Calculated properties

otherwise bare β2(2×4)-reconstructed GaAs(001) surface, reaction Cl* → Cl(g) (desorption of a radical) at a surface Ga atom at the trench's edge, an adjacent As free of adsorbates, cell area 2.55 nm² / r²SCAN+rVV10 (remark: a carrier lies partly on the slab's underside) / length of the Ga-Cl bond before it breaks: 2.20 Å